First-principles data

pristine GaN (10$\bar{1}$0) facet, C atom (bonded to H, N and C; one of 2 alike) of intact adsorbed pyridine, adsorbate coverage of 1.01 per nm²
functional: r²SCAN ΔSCF on r²SCAN+rVV10 geometries
remark: its lab check passed, but had no case like this; less sure, as electrons probably drifted into a level that the hole pulls down
C 1s core ionization energy (relative to the vacuum level of the surface with no adsorbate, calibrated using one experimental peak): 291.41 eV

bare InP(110), etch step CH3F(g) → CH3 (on 1 P) + F (on 1 In) (CH3F breaking its C-F bond), 1.47 nm² cell
functional: r²SCAN+rVV10
remark: not checked against measurements
ΔE$_{ads}$ before reaction (negative if bound): -0.49 eV
reaction energy from the separated reactants to the product: -1.64 eV

one adsorbed O atom on an Ir(110) substrate
functional: transition-state theory on RPBE with PBEsol's prefactor
remark: the same calculation in r2SCAN+rVV10 missed its lab check on barriers
adatom hop rate per path along the easy diffusion direction at 25 °C: 56 s⁻¹
adatom hop rate per path along the easy diffusion direction at 100 °C: 11000 s⁻¹
adatom hop rate per path along the easy diffusion direction at 250 °C: 4.8e+06 s⁻¹
adatom hop rate per path along the easy diffusion direction at 400 °C: 1.4e+08 s⁻¹

α-cristobalite SiO$_{2}$(101) surface with 4.9 single silanol groups per nm², band of the umbrella of CH3 bonded to two Al (one mode per cell) at the reacting site after the step O-SiMe3* + Al2Me6 → O-Al2Me5* + SiMe4 (earlier: SiMe3(NMe2) binds at O-H and loses NMe2 as HNMe2), 1.6 nm² per periodic cell
functional: rev-vdW-DF2
remark: such values missed their lab check in r2SCAN+rVV10; the product may have lower forms
ν̃_harm: 928 cm^-1

wurtzite AlN in P63mc, Cr on Al's site, net spin 4 μB at charge -1 and 5 μB at charge -2
functional: HISS
remark: such barriers missed their lab check, and real ones can be far lower
classical electron capture barrier at charge -1 from the configuration coordinate diagram: 0.01 eV
Marcus barrier for electron capture in charge state -1: 0.01 eV

Si(111), with one H on each top Si atom, etch step (*Si)GeH2(OH) + HF(g) + H2O(g) → *SiH + GeH2F(OH)(g) + H2O(g) (HF breaking the last Ge-Si back bond, with H2O as the proton's relay), 1.15 nm² cell
functional: r²SCAN+rVV10
remark: the reference surface relaxed to a lower form; the saddle covers only part of the step
Ge-F distance at the transition state (a bond that the reaction forms): 1.83 Å
O-H distance at the transition state (a bond that the reaction forms): 1.05 Å
Si-H distance at the transition state (a bond that the reaction forms): 2.80 Å
scissile F–H bond length in the transition structure: 1.38 Å
scissile O–H bond length in the transition structure: 0.99 Å
scissile Ge–Si bond length in the transition structure: 3.37 Å

product complex for the gas-phase silylation reaction ZrF$_{4}$ + SiHCl$_{3}$ → Zr(SiCl$_{3}$)F$_{3}$ + HF, spin-zero state
functional: PBE0-D3(BJ)//ωB97X-D3(BJ)
remark: not checked against measurements
ΔH(298 K) relative to separated reactants: 142.3 kJ/mol

amorphous HfO$_{2}$ surface with an F coverage of 6.7 nm⁻², ligand transfer F* + Sn(acac)2 → acac* + SnF(acac), which hands acac to a top Hf atom (originally bonded to 5 F and 1 O), 1.19 nm² slab cell
functional: HSE06-D3(BJ)//r²SCAN+rVV10
remark: r2SCAN+rVV10 missed its lab check on barriers; a higher saddle may lie on the way; a lower path may exist; one patch of a glass that a learned potential made; the saddle may be that of another motion; the surface is metastable, as it has a lower form
energy barrier from the adsorbed state: 0.72 eV
relative energy of the transition state, with the separated reactants as zero: -1.06 eV
reverse reaction barrier with an intermediate as the initial state: 0.59 eV

transition structure for MoH(CH$_{3}$)Br$_{4}$ formation from MoBr$_{4}$ and CH$_{4}$ by gas-phase oxidative addition, reaction path with 2S+1 = 1
functional: ωB97X-D3(BJ)
interatomic distance R(C-H) of the cleaving bond: 1.74 Å
Mayer bond order of the scissile carbon–hydrogen bond: 0.12
Mo···C separation in the nascent bond: 2.19 Å
Mayer bond order of the incipient Mo···C bond: 0.95
Mo···H separation in the nascent bond: 1.61 Å
Mayer bond order of the incipient Mo···H bond: 0.77

a 3-atom Pt cluster on Rh(111), lowest form found, unreacted with the surface
functional: r²SCAN+rVV10
remark: this method missed its lab check; the slab's magnetism may be an artefact
binding energy per atom relative to isolated adatoms (positive = bound): 0.45 eV
binding energy of one atom to the rest of the adsorbed cluster, relative to an isolated adatom (positive if bound): 0.93 eV
energy per atom relative to the bulk metal: 0.71 eV
per-atom atomisation energy of the adsorbed cluster into gas-phase atoms, leaving the clean slab: 5.40 eV

amorphous Ga-Zn oxide (Ga:Zn = 2:1), O atom (bonded to 2 Ga and 2 Zn at 1.86 to 2.14 Å), defect-free, quenched sample 5
functional: DFT-r2SCAN
remark: such values missed their lab check; a learned potential made the glass
¹⁷O quadrupolar coupling constant C_Q: 1.77 MHz
quadrupole asymmetry parameter η: 0.51

BiSbTe$_{3}$ in P2/m, monoclinic, Nb-for-Sb substitution ($\mathrm{Nb_{Sb}}$), ordered alloy, under the most favorable growth conditions for the defect, Δμ_Nb = -1.37 eV and Δμ_Sb = -0.12 eV relative to the elemental phases
functional: r²SCAN+rVV10 with HSE06 band edges
remark: an unsure finite-size correction; a lower state may be missing; the defect may not keep this charge in a larger cell; not checked against measurements
formation energy E$_{f}$ of the defect with charge -2 for a Fermi level at the top of the valence band: 3.13 eV